Calculated properties

Sn4Ca (Imma, no. 74) by DFT-r2SCAN => width of the energy range where the principal components of Re ε differ in sign 0.00 eV, absorptive part ε_2 of the interband dielectric function averaged from 800 to 2500 nm 72
GaRh4Sr2Ge3 (P-4m2, no. 115) by DFT-r2SCAN => width of the energy range where the principal components of Re ε differ in sign 0.00 eV, absorptive part ε_2 of the interband dielectric function averaged from 800 to 2500 nm 42
TaTi2ScN4 (P2/m, no. 10) by DFT-r2SCAN => width of the energy range where the principal components of Re ε differ in sign 0.00 eV, absorptive part ε_2 of the interband dielectric function averaged from 800 to 2500 nm 21
SnRh3Ba2 (R-3m, no. 166) by DFT-r2SCAN => width of the energy range where the principal components of Re ε differ in sign 0.00 eV, absorptive part ε_2 of the interband dielectric function averaged from 800 to 2500 nm 27